{"compound": "tetragonal Ni2ThSi2", "space_group": "I4/mmm", "method": "r2SCAN meta-GGA", "mean Bader atomic volume of thorium [Å3]": 20.5, "mean Bader atomic volume of nickel [Å3]": 13.6, "mean Bader atomic volume of silicon [Å3]": 15.6}
{"compound": "triclinic AlHgCl4", "space_group": "P-1", "method": "r²SCAN+rVV10", "mean Bader atomic volume of mercury [Å3]": 25.8, "mean Bader atomic volume of aluminum [Å3]": 4.5, "mean Bader atomic volume of chlorine [Å3]": 31.9}
{"compound": "orthorhombic NbBaKS4", "space_group": "Pnma", "method": "r²SCAN+rVV10", "mean Bader atomic volume of potassium [Å3]": 22.6, "mean Bader atomic volume of barium [Å3]": 26.7, "mean Bader atomic volume of niobium [Å3]": 14.1, "mean Bader atomic volume of sulfur [Å3]": 34.1}
{"compound": "rhombohedral Ga2InAu", "space_group": "R3m", "method": "r2SCAN meta-GGA", "mean Bader atomic volume of gold [Å3]": 24.6, "mean Bader atomic volume of indium [Å3]": 24.1, "mean Bader atomic volume of gallium [Å3]": 18.0}
{"compound": "Tl6SI2Cl2", "space_group": "C2/m", "method": "r²SCAN+rVV10", "mean Bader atomic volume of thallium [Å3]": 31.6, "mean Bader atomic volume of sulfur [Å3]": 29.1, "mean Bader atomic volume of iodine [Å3]": 45.2, "mean Bader atomic volume of chlorine [Å3]": 29.2}
{"compound": "cubic Fe4CaAs12", "space_group": "Im-3", "method": "r2SCAN meta-GGA", "mean Bader atomic volume of calcium [Å3]": 13.1, "mean Bader atomic volume of iron [Å3]": 11.2, "mean Bader atomic volume of arsenic [Å3]": 19.1}
{"compound": "tetragonal Ru4La2Ge3P", "space_group": "P4mm", "method": "r2SCAN meta-GGA", "mean Bader atomic volume of lanthanum [Å3]": 21.0, "mean Bader atomic volume of ruthenium [Å3]": 18.2, "mean Bader atomic volume of germanium [Å3]": 17.2, "mean Bader atomic volume of phosphorus [Å3]": 17.2}
{"compound": "Hf2Co21B6", "space_group": "Fm-3m", "method": "r2SCAN meta-GGA", "mean Bader atomic volume of hafnium [Å3]": 12.0, "mean Bader atomic volume of cobalt [Å3]": 10.6, "mean Bader atomic volume of boron [Å3]": 7.6}
{"compound": "Er2Fe3Si5", "space_group": "P4/mnc", "method": "r2SCAN meta-GGA", "mean Bader atomic volume of erbium [Å3]": 14.4, "mean Bader atomic volume of iron [Å3]": 12.7, "mean Bader atomic volume of silicon [Å3]": 15.3}
{"compound": "orthorhombic Ga2Ba5As6", "space_group": "Pbam", "method": "r²SCAN+rVV10", "mean Bader atomic volume of barium [Å3]": 27.9, "mean Bader atomic volume of gallium [Å3]": 19.9, "mean Bader atomic volume of arsenic [Å3]": 36.9}
{"compound": "hexagonal Ga3PdSr3Ge2", "space_group": "P-62m", "method": "r2SCAN meta-GGA", "mean Bader atomic volume of strontium [Å3]": 18.7, "mean Bader atomic volume of palladium [Å3]": 25.0, "mean Bader atomic volume of gallium [Å3]": 21.9, "mean Bader atomic volume of germanium [Å3]": 30.3}
{"compound": "orthorhombic Ce2LiKSe4", "space_group": "Cmcm", "method": "r²SCAN+rVV10", "mean Bader atomic volume of potassium [Å3]": 22.4, "mean Bader atomic volume of lithium [Å3]": 3.6, "mean Bader atomic volume of cerium [Å3]": 21.4, "mean Bader atomic volume of selenium [Å3]": 40.0}